## Si(111), with one H on each top Si atom, etch step (*Si)3SiH + I(g) → (*Si)3Si• + HI(g) (I• taking H), 1.15 nm² cell
r²SCAN+rVV10 results
remark: not checked against measurements; without the halogen atom's spin-orbit coupling
adsorption energy ΔE_ads of the unreacted species (more negative = more strongly bound): -0.49 eV
energy of reaction for infinitely separated reactants and products: 0.08 eV